Relaxed structures from a DFT study of As on Si's site at the C core of the Frank partial of vacancy type in SiC (P63mc)

They can include metastable forms and reference structures, such as a clean host or a free molecule. Learned potentials proposed many of the starting structures, and made any amorphous part.

The defect in the dipole's cell (AsC360Si359, charge -1), relaxed in r2SCAN:
720
Lattice="15.9459 -19.0004 0.0069 16.0182 19.0004 0.1043 0 0 12.3107" pbc="T T T"
C 14.196 -6.487 0.046
Si 24.799 -8.03 0.065
C 19.481 -6.546 0.062
Si 15.984 -5.929 0.06
Si 21.238 -5.858 0.066
C 16.03 -4.059 0.088
C 21.252 -3.999 0.079
C 10.707 -3.706 0.064
Si 17.798 -3.434 0.088
Si 12.552 -3.344 0.093
C 17.867 -1.564 0.111
Si 16.134 -0.934 0.13
Si 21.351 -0.899 0.101
C 16.11 0.931 0.148
C 21.239 0.919 0.139
Si 19.527 1.543 0.131
C 8.989 2.949 0.096
C 14.289 3.412 0.141
C 19.488 3.419 0.113
Si 10.763 3.784 0.138
Si 21.259 3.966 0.103
Si 16.036 4.057 0.125
C 10.692 5.624 0.106
Si 7.113 5.758 0.06
C 21.279 5.84 0.091
C 16.009 5.931 0.105
Si 12.467 6.389 0.107
Si 17.776 6.567 0.097
C 7.128 7.659 0.061
C 12.47 8.261 0.09
C 17.769 8.461 0.083
Si 10.662 8.693 0.083
Si 15.995 9.079 0.084
C 10.664 10.569 0.068
C 12.686 -1.514 0.171
Si 10.979 -0.902 0.236
Si 14.387 1.553 0.179
C 11.053 0.899 0.284
As 9.194 1.064 0.396
Si 6.333 0.226 1.224
C 7.994 -3.331 1.406
Si 4.451 -2.317 1.426
C 4.494 -0.363 1.356
Si 0.786 0.323 1.449
C 16.787 -16.753 1.486
C 18.621 -14.2 1.524
C 13.24 -14.034 1.518
Si 15.032 -13.488 1.524
Si 20.404 -13.515 1.548
C 15.046 -11.567 1.547
C 9.734 -11.099 1.527
Si 13.288 -10.823 1.542
C 7.946 -8.391 1.506
Si 11.515 -8.151 1.542
C 6.163 -5.682 1.481
Si 7.967 -5.242 1.464
C 2.628 -2.905 1.457
C 6.354 2.286 1.475
Si 2.66 2.879 1.478
C 20.404 -11.587 1.573
Si 18.608 -10.993 1.562
C 18.6 -9.095 1.578
C 13.268 -8.928 1.556
C 23.925 -8.743 1.602
Si 16.831 -8.455 1.575
Si 22.119 -8.299 1.593
C 16.844 -6.567 1.596
C 22.118 -6.436 1.604
C 11.52 -6.265 1.557
Si 18.612 -5.933 1.603
Si 13.341 -5.835 1.587
Si 23.866 -5.699 1.605
C 18.645 -4.064 1.623
C 13.397 -3.984 1.628
C 23.843 -3.887 1.608
Si 15.186 -3.419 1.632
Si 20.399 -3.398 1.622
Si 9.812 -3.039 1.611
Si 25.487 -2.95 1.606
C 29.113 -2.932 1.596
C 20.485 -1.544 1.639
Si 24.218 -1.066 1.6
C 30.903 -0.305 1.578
C 25.292 0.466 1.564
Si 27.188 0.528 1.584
C 27.377 2.524 1.603
Si 29.187 3.025 1.604
Si 8.021 3.338 1.639
C 22.098 3.349 1.643
Si 23.885 3.781 1.611
C 8.028 5.231 1.613
C 23.937 5.642 1.615
C 13.371 5.844 1.649
C 18.641 5.929 1.637
Si 25.756 5.995 1.622
Si 9.78 6.112 1.641
Si 15.131 6.539 1.643
Si 20.423 6.493 1.629
C 9.798 7.988 1.624
Si 7.983 8.384 1.603
C 15.123 8.425 1.627
C 20.418 8.383 1.618
Si 23.995 8.712 1.618
Si 13.332 8.95 1.627
Si 18.659 9.07 1.619
C 13.319 10.846 1.611
C 18.642 10.971 1.607
Si 11.51 11.311 1.606
Si 22.202 11.403 1.605
Si 16.859 11.631 1.607
C 11.495 13.222 1.599
C 16.841 13.554 1.594
Si 13.216 14.097 1.597
Si 18.636 14.168 1.585
Si 14.97 16.757 1.58
C 15.273 -1.554 1.669
Si 13.553 -0.917 1.706
Si 18.732 -0.932 1.65
C 13.558 0.925 1.728
C 18.671 0.928 1.67
Si 22.194 1.48 1.687
Si 16.951 1.561 1.682
C 11.675 3.323 1.69
C 16.89 3.439 1.665
Si 13.416 3.996 1.678
Si 18.647 4.049 1.652
C 9.934 -1.199 1.819
Si 11.834 1.513 1.807
C 8.76 -0.173 2.153
C 7.285 -0.586 2.599
Si 7.167 -2.543 2.901
Si 3.559 0.304 2.932
C 14.049 -16.691 3.034
Si 15.871 -16.098 3.032
Si 8.848 -7.859 3.046
C 8.833 -5.955 3.022
Si 5.308 -4.962 3.013
C 5.339 -3.014 2.974
C 1.723 -0.326 2.974
C 3.589 2.236 3.006
Si 5.399 2.91 3.029
C 15.918 -14.171 3.058
Si 17.712 -13.555 3.067
Si 12.384 -13.298 3.06
C 17.72 -11.636 3.094
C 12.389 -11.38 3.078
Si 15.944 -10.968 3.09
Si 21.264 -10.879 3.12
Si 10.638 -10.575 3.069
C 15.937 -9.072 3.108
C 21.253 -8.995 3.127
C 10.602 -8.678 3.075
Si 14.18 -8.366 3.102
Si 19.474 -8.43 3.123
Si 24.799 -8.03 3.143
C 14.196 -6.487 3.124
C 19.481 -6.546 3.14
C 24.801 -6.165 3.143
Si 15.984 -5.929 3.138
Si 21.238 -5.858 3.144
Si 10.662 -5.581 3.097
Si 26.519 -5.248 3.145
C 10.709 -3.713 3.144
Si 22.992 -3.303 3.147
C 26.491 -3.326 3.144
Si 28.159 -2.321 3.135
C 23.15 -1.419 3.146
C 28.082 -0.27 3.124
Si 29.96 0.354 3.122
Si 24.454 1.261 3.092
C 24.712 3.1 3.143
Si 26.543 3.318 3.146
C 5.386 4.872 3.078
Si 7.114 5.757 3.143
C 7.128 7.659 3.14
C 10.664 10.569 3.146
C 21.304 10.84 3.146
C 15.975 10.981 3.149
Si 14.175 11.558 3.148
Si 19.538 11.578 3.143
C 14.148 13.496 3.137
C 19.526 13.501 3.127
Si 15.927 14.188 3.131
C 15.906 16.116 3.118
Si 17.724 16.748 3.1
C 16.03 -4.059 3.166
C 21.252 -3.999 3.157
Si 17.798 -3.435 3.166
Si 12.551 -3.342 3.171
C 17.868 -1.565 3.189
C 12.69 -1.513 3.247
Si 16.134 -0.934 3.208
Si 21.351 -0.899 3.179
C 16.11 0.93 3.225
C 21.239 0.919 3.217
Si 19.527 1.543 3.208
C 8.983 2.858 3.182
C 14.288 3.411 3.219
C 19.488 3.419 3.191
Si 10.733 3.754 3.22
Si 21.258 3.966 3.181
Si 16.035 4.057 3.203
C 26.609 5.251 3.159
C 10.688 5.608 3.184
C 21.279 5.84 3.169
C 16.009 5.931 3.183
Si 23.08 6.315 3.156
Si 12.462 6.382 3.185
Si 17.776 6.566 3.175
C 23.078 8.198 3.156
C 12.469 8.257 3.168
C 17.769 8.461 3.161
Si 10.662 8.692 3.162
Si 21.323 8.943 3.156
Si 15.995 9.078 3.163
Si 10.989 -0.875 3.319
Si 14.386 1.551 3.258
C 11.035 0.915 3.358
Si 9.224 1.026 3.502
Si 6.338 0.23 4.309
C 4.49 -0.36 4.433
Si 7.969 -5.236 4.543
C 7.996 -3.323 4.484
C 2.628 -2.905 4.535
Si 4.451 -2.313 4.505
Si 0.785 0.323 4.527
C 16.787 -16.753 4.563
C 18.621 -14.2 4.602
C 13.24 -14.034 4.595
Si 15.032 -13.488 4.601
Si 20.404 -13.516 4.625
C 15.046 -11.568 4.624
C 20.404 -11.588 4.65
C 9.734 -11.099 4.605
Si 18.608 -10.994 4.639
Si 13.288 -10.823 4.62
C 13.268 -8.928 4.634
C 7.946 -8.391 4.585
Si 11.515 -8.151 4.62
C 11.52 -6.266 4.636
C 6.164 -5.68 4.559
C 25.291 0.466 4.642
C 6.347 2.284 4.555
Si 2.66 2.878 4.556
C 18.6 -9.096 4.656
C 23.926 -8.744 4.679
Si 16.831 -8.455 4.652
Si 22.119 -8.299 4.671
C 16.844 -6.567 4.674
C 22.118 -6.436 4.681
Si 18.612 -5.933 4.681
Si 13.341 -5.834 4.665
Si 23.866 -5.7 4.682
C 18.645 -4.064 4.701
C 13.397 -3.983 4.706
C 23.843 -3.887 4.686
Si 15.185 -3.418 4.71
Si 20.399 -3.398 4.699
Si 9.815 -3.019 4.686
Si 25.487 -2.95 4.684
C 29.113 -2.932 4.674
C 15.274 -1.554 4.748
C 20.484 -1.544 4.717
Si 24.217 -1.066 4.677
Si 18.732 -0.932 4.728
C 30.903 -0.305 4.655
Si 27.188 0.527 4.662
C 18.671 0.928 4.747
C 27.377 2.524 4.681
Si 29.187 3.025 4.681
Si 8.031 3.311 4.702
C 22.098 3.349 4.72
C 16.89 3.439 4.742
Si 23.885 3.781 4.689
Si 18.646 4.048 4.73
C 8.03 5.218 4.688
C 23.937 5.642 4.693
C 13.37 5.843 4.727
C 18.641 5.928 4.715
Si 25.756 5.995 4.699
Si 9.778 6.105 4.716
Si 15.129 6.538 4.72
Si 20.423 6.493 4.707
C 9.799 7.985 4.701
Si 7.984 8.383 4.681
C 15.123 8.424 4.704
C 20.418 8.383 4.696
Si 23.995 8.712 4.696
Si 13.331 8.948 4.704
Si 18.659 9.07 4.697
C 13.319 10.845 4.689
C 18.642 10.972 4.685
Si 11.51 11.31 4.684
Si 22.202 11.404 4.683
Si 16.859 11.631 4.685
C 11.495 13.222 4.677
C 16.842 13.554 4.672
Si 13.216 14.096 4.675
Si 18.636 14.169 4.663
Si 14.97 16.757 4.658
Si 13.553 -0.916 4.784
C 13.558 0.926 4.807
Si 22.193 1.48 4.765
Si 16.95 1.561 4.76
C 11.674 3.322 4.768
Si 13.411 3.993 4.755
C 9.948 -1.183 4.878
Si 11.827 1.508 4.872
C 8.759 -0.077 5.124
C 7.282 -0.565 5.68
Si 7.176 -2.519 5.978
Si 3.558 0.304 6.008
C 14.049 -16.691 6.111
Si 15.871 -16.099 6.109
C 15.918 -14.171 6.135
Si 17.712 -13.555 6.145
Si 12.384 -13.298 6.138
Si 10.638 -10.574 6.147
Si 8.848 -7.858 6.123
C 8.833 -5.953 6.099
Si 5.311 -4.956 6.09
C 5.344 -3.006 6.051
C 1.721 -0.326 6.052
C 3.587 2.237 6.084
Si 5.397 2.91 6.105
C 17.72 -11.636 6.172
C 12.389 -11.38 6.155
Si 15.944 -10.968 6.168
Si 21.265 -10.881 6.197
C 15.937 -9.072 6.185
C 21.253 -8.996 6.204
C 10.602 -8.677 6.153
Si 14.179 -8.366 6.179
Si 19.474 -8.431 6.2
Si 24.799 -8.031 6.221
C 14.196 -6.487 6.202
C 19.481 -6.546 6.218
C 24.801 -6.165 6.221
Si 15.984 -5.928 6.215
Si 21.238 -5.858 6.222
Si 10.661 -5.577 6.173
Si 26.519 -5.248 6.222
C 16.029 -4.059 6.244
C 21.252 -3.999 6.235
C 10.707 -3.709 6.219
Si 17.797 -3.434 6.244
Si 12.549 -3.338 6.248
Si 22.992 -3.303 6.225
C 26.491 -3.326 6.221
Si 28.158 -2.321 6.213
C 23.15 -1.419 6.224
C 28.082 -0.27 6.202
Si 29.96 0.354 6.199
Si 24.454 1.261 6.169
C 24.712 3.1 6.221
Si 26.543 3.318 6.224
C 5.385 4.872 6.155
C 26.609 5.251 6.237
Si 7.116 5.752 6.215
C 21.279 5.84 6.246
Si 23.079 6.315 6.234
C 7.129 7.655 6.216
C 23.078 8.198 6.234
C 12.469 8.257 6.246
C 17.768 8.461 6.239
Si 10.662 8.69 6.238
Si 21.324 8.944 6.233
Si 15.994 9.078 6.24
C 10.664 10.568 6.223
C 21.304 10.841 6.223
C 15.974 10.981 6.226
Si 14.175 11.558 6.225
Si 19.539 11.579 6.221
C 14.148 13.496 6.214
C 19.528 13.503 6.204
Si 15.927 14.188 6.209
C 15.905 16.116 6.196
Si 17.724 16.749 6.178
C 17.867 -1.564 6.267
C 12.688 -1.511 6.324
Si 16.134 -0.934 6.286
Si 21.351 -0.898 6.256
C 16.11 0.93 6.304
C 21.238 0.919 6.295
Si 19.527 1.543 6.286
Si 14.385 1.551 6.334
C 8.985 2.864 6.262
C 14.288 3.411 6.297
C 19.488 3.419 6.269
Si 10.732 3.752 6.296
Si 21.258 3.965 6.259
Si 16.034 4.056 6.28
C 10.688 5.607 6.261
C 16.009 5.93 6.261
Si 12.46 6.381 6.262
Si 17.776 6.566 6.252
Si 10.981 -0.873 6.384
C 11.035 0.917 6.434
Si 9.218 1.024 6.545
Si 6.343 0.23 7.379
C 4.49 -0.359 7.509
C 16.787 -16.753 7.641
C 6.165 -5.679 7.636
Si 7.969 -5.232 7.62
C 7.997 -3.321 7.561
C 2.628 -2.904 7.612
Si 4.452 -2.31 7.581
Si 0.785 0.323 7.604
C 6.347 2.286 7.632
Si 2.66 2.879 7.633
C 18.621 -14.2 7.68
C 13.24 -14.034 7.673
Si 15.032 -13.488 7.679
Si 20.404 -13.515 7.702
C 15.046 -11.567 7.702
C 20.404 -11.587 7.727
C 9.734 -11.099 7.683
Si 18.608 -10.994 7.717
Si 13.288 -10.822 7.698
C 18.6 -9.096 7.733
C 13.268 -8.927 7.712
Si 16.831 -8.455 7.73
C 7.946 -8.391 7.662
Si 22.119 -8.3 7.748
Si 11.515 -8.15 7.698
C 11.52 -6.264 7.713
Si 13.34 -5.833 7.743
C 30.902 -0.305 7.733
C 25.292 0.466 7.719
Si 27.188 0.527 7.74
C 16.842 13.554 7.749
Si 18.637 14.169 7.74
Si 14.97 16.757 7.735
C 23.926 -8.744 7.757
C 16.844 -6.567 7.751
C 22.118 -6.436 7.759
Si 18.612 -5.933 7.759
Si 23.866 -5.7 7.76
C 18.645 -4.064 7.779
C 13.396 -3.982 7.783
C 23.843 -3.887 7.763
Si 15.184 -3.417 7.788
Si 20.399 -3.398 7.777
Si 9.814 -3.016 7.76
Si 25.487 -2.95 7.761
C 29.113 -2.932 7.751
C 15.272 -1.553 7.826
C 20.484 -1.544 7.794
Si 24.218 -1.066 7.755
Si 18.732 -0.932 7.806
C 18.671 0.928 7.825
Si 22.193 1.48 7.843
Si 16.95 1.561 7.837
C 27.377 2.524 7.759
Si 29.187 3.025 7.759
Si 8.03 3.314 7.77
C 11.675 3.323 7.846
C 22.098 3.349 7.798
C 16.89 3.439 7.82
Si 23.885 3.781 7.766
Si 13.411 3.994 7.832
Si 18.647 4.048 7.807
C 8.029 5.221 7.766
C 23.937 5.642 7.77
C 13.371 5.843 7.804
C 18.641 5.928 7.792
Si 25.756 5.995 7.777
Si 9.778 6.105 7.791
Si 15.129 6.538 7.797
Si 20.423 6.494 7.784
C 9.799 7.985 7.779
Si 7.984 8.382 7.757
C 15.123 8.424 7.782
C 20.418 8.384 7.774
Si 23.995 8.712 7.773
Si 13.331 8.948 7.781
Si 18.659 9.07 7.775
C 13.319 10.845 7.766
C 18.642 10.972 7.762
Si 11.51 11.31 7.761
Si 22.203 11.406 7.76
Si 16.859 11.632 7.762
C 11.495 13.222 7.755
Si 13.215 14.096 7.752
Si 13.551 -0.915 7.858
C 13.558 0.927 7.886
Si 11.826 1.509 7.941
C 9.945 -1.181 7.953
C 8.758 -0.075 8.188
C 7.278 -0.563 8.761
C 5.344 -3.007 9.129
Si 7.175 -2.519 9.054
C 1.722 -0.326 9.13
Si 3.558 0.304 9.083
C 14.049 -16.691 9.189
Si 15.871 -16.099 9.187
C 15.918 -14.171 9.213
Si 17.712 -13.555 9.223
Si 12.384 -13.298 9.216
C 17.72 -11.636 9.25
C 12.389 -11.38 9.233
Si 15.944 -10.968 9.245
Si 10.638 -10.574 9.224
C 10.602 -8.677 9.231
Si 8.848 -7.857 9.2
C 8.833 -5.953 9.176
Si 5.311 -4.956 9.168
Si 24.454 1.261 9.247
C 3.588 2.237 9.162
Si 5.397 2.911 9.179
C 5.385 4.873 9.233
Si 21.264 -10.879 9.274
C 15.937 -9.072 9.263
C 21.253 -8.995 9.282
Si 14.179 -8.366 9.257
Si 19.474 -8.43 9.278
Si 24.799 -8.03 9.298
C 14.196 -6.486 9.279
C 19.481 -6.546 9.295
C 24.801 -6.165 9.299
Si 15.984 -5.928 9.293
Si 21.238 -5.858 9.299
Si 10.661 -5.575 9.251
Si 26.519 -5.248 9.3
C 16.029 -4.059 9.322
C 21.252 -3.999 9.312
C 10.706 -3.704 9.298
Si 17.797 -3.434 9.321
Si 12.549 -3.338 9.325
Si 22.992 -3.303 9.303
C 26.491 -3.326 9.299
Si 28.159 -2.321 9.29
C 17.867 -1.564 9.345
C 23.15 -1.419 9.301
Si 21.351 -0.898 9.334
C 28.082 -0.27 9.28
Si 29.96 0.354 9.277
C 8.985 2.871 9.337
C 24.712 3.1 9.298
Si 26.543 3.318 9.302
C 19.488 3.419 9.346
Si 21.258 3.966 9.336
C 26.609 5.251 9.314
C 10.689 5.61 9.339
Si 7.113 5.758 9.289
C 21.279 5.84 9.324
C 16.009 5.931 9.338
Si 23.079 6.315 9.312
Si 12.462 6.383 9.339
Si 17.776 6.566 9.33
C 7.128 7.659 9.293
C 23.078 8.198 9.311
C 12.469 8.258 9.323
C 17.769 8.461 9.316
Si 10.662 8.692 9.315
Si 21.324 8.944 9.311
Si 15.995 9.079 9.317
C 10.664 10.569 9.301
C 21.304 10.841 9.301
C 15.975 10.982 9.304
Si 14.175 11.558 9.302
Si 19.539 11.579 9.298
C 14.148 13.496 9.292
C 19.528 13.503 9.282
Si 15.927 14.189 9.286
C 15.906 16.116 9.273
Si 17.725 16.749 9.255
C 12.686 -1.51 9.402
Si 16.133 -0.934 9.363
C 16.109 0.93 9.382
C 21.239 0.919 9.372
Si 19.527 1.543 9.364
Si 14.385 1.551 9.41
C 14.289 3.411 9.374
Si 10.734 3.757 9.37
Si 16.035 4.057 9.358
Si 10.98 -0.872 9.456
C 11.033 0.918 9.509
Si 9.22 1.036 9.589
Si 6.336 0.227 10.451
C 7.997 -3.324 10.638
C 4.49 -0.36 10.587
C 16.787 -16.753 10.719
C 7.946 -8.391 10.739
C 6.165 -5.68 10.713
Si 7.969 -5.236 10.696
C 2.628 -2.904 10.69
Si 4.451 -2.313 10.658
Si 0.786 0.323 10.682
C 6.35 2.288 10.71
Si 2.66 2.879 10.71
C 18.621 -14.2 10.757
C 13.24 -14.034 10.751
Si 15.032 -13.488 10.757
Si 20.404 -13.514 10.78
C 15.046 -11.567 10.78
C 20.404 -11.587 10.805
C 9.734 -11.099 10.76
Si 18.608 -10.993 10.795
Si 13.288 -10.822 10.775
C 18.6 -9.095 10.811
C 13.268 -8.927 10.789
C 23.925 -8.743 10.835
Si 16.831 -8.455 10.808
Si 22.119 -8.299 10.826
Si 11.515 -8.15 10.775
C 16.844 -6.567 10.829
C 22.118 -6.436 10.837
C 11.52 -6.264 10.79
Si 18.612 -5.933 10.836
Si 13.341 -5.834 10.82
Si 23.866 -5.7 10.838
C 23.843 -3.887 10.841
Si 9.812 -3.019 10.839
Si 25.487 -2.95 10.839
C 29.113 -2.932 10.829
Si 24.218 -1.066 10.833
C 30.903 -0.305 10.811
C 25.292 0.466 10.797
Si 27.188 0.527 10.818
C 27.377 2.524 10.836
Si 29.187 3.025 10.837
Si 8.017 3.333 10.826
Si 23.885 3.781 10.844
C 8.027 5.23 10.843
C 23.937 5.642 10.848
Si 7.983 8.384 10.835
C 13.319 10.846 10.843
C 18.642 10.972 10.84
Si 11.51 11.311 10.839
Si 22.202 11.405 10.838
Si 16.859 11.631 10.84
C 11.495 13.222 10.832
C 16.842 13.554 10.827
Si 13.216 14.097 10.83
Si 18.637 14.169 10.817
Si 14.97 16.757 10.813
C 18.645 -4.064 10.856
C 13.396 -3.982 10.86
Si 15.185 -3.418 10.865
Si 20.399 -3.398 10.855
C 15.271 -1.553 10.904
C 20.485 -1.544 10.872
Si 13.55 -0.917 10.935
Si 18.732 -0.932 10.883
C 18.671 0.928 10.903
Si 22.194 1.48 10.92
Si 16.951 1.561 10.915
C 11.677 3.324 10.923
C 22.098 3.349 10.875
C 16.89 3.439 10.898
Si 13.417 3.996 10.909
Si 18.647 4.049 10.885
C 13.371 5.845 10.882
C 18.641 5.929 10.87
Si 25.756 5.995 10.855
Si 9.779 6.112 10.867
Si 15.131 6.539 10.875
Si 20.423 6.494 10.862
C 9.798 7.988 10.856
C 15.123 8.425 10.859
C 20.418 8.383 10.851
Si 23.995 8.712 10.851
Si 13.332 8.95 10.858
Si 18.659 9.07 10.852
C 9.941 -1.174 11.036
C 13.556 0.925 10.966
Si 11.832 1.513 11.006
C 8.744 -0.097 11.238
C 7.275 -0.578 11.828
Si 7.173 -2.532 12.132
Si 5.309 -4.96 12.245
C 5.342 -3.01 12.207
C 1.724 -0.326 12.208
Si 3.56 0.304 12.161
C 3.59 2.236 12.24
C 14.049 -16.691 12.267
Si 15.871 -16.098 12.265
C 15.918 -14.171 12.291
Si 17.712 -13.555 12.3
Si 12.384 -13.298 12.293
C 17.72 -11.636 12.327
C 12.389 -11.38 12.311
Si 15.944 -10.968 12.323
Si 10.638 -10.575 12.302
C 15.937 -9.072 12.341
C 10.602 -8.678 12.308
Si 14.179 -8.366 12.334
Si 8.848 -7.859 12.278
C 8.833 -5.954 12.254
Si 10.661 -5.579 12.328
Si 24.454 1.261 12.325
Si 5.398 2.913 12.258
C 5.385 4.873 12.311
Si 17.725 16.748 12.333
Si 21.264 -10.879 12.352
C 21.253 -8.995 12.36
Si 19.474 -8.43 12.355
C 24.801 -6.165 12.376
Si 26.519 -5.248 12.378
Si 22.992 -3.303 12.38
C 26.491 -3.325 12.377
Si 28.159 -2.32 12.368
C 23.15 -1.419 12.379
C 28.082 -0.27 12.357
Si 29.96 0.354 12.355
C 24.712 3.1 12.376
Si 26.543 3.318 12.379
C 26.609 5.251 12.392
Si 23.08 6.315 12.389
C 23.078 8.198 12.389
Si 21.323 8.944 12.388
C 21.304 10.84 12.378
C 15.974 10.981 12.381
Si 14.175 11.558 12.38
Si 19.538 11.578 12.376
C 14.148 13.496 12.37
C 19.527 13.502 12.359
Si 15.927 14.188 12.364
C 15.906 16.117 12.351
